DFT results

crystal; space group; theory; compression modulus [GPa]
PdHfSc₂; P4/mmm, tetragonal; GGA-PBEsol; 97